{"compound": "hydroxylated monoclinic HfO2(-111) slab carrying 2.3 terminal OH groups, 2.3 bridging OH groups and 2.3 H2O molecules per square nanometer of surface", "system": "F atom (bonded to Mo, and to Hf of the surface; accepting an H bond from O; F-Mo 2.12 Å, F-surface Hf 2.16 Å; one of 2 alike) of intact adsorbed MoF6, areal coverage of 0.76 per square nanometer", "method": "r2SCAN+rVV10", "remark": "a bond of the surface opens", "accepted H-bond length (H···acceptor, O donor) [Å]": 2.13, "vertical distance above the highest heavy atom of the adsorbate-free surface [Å]": -0.1}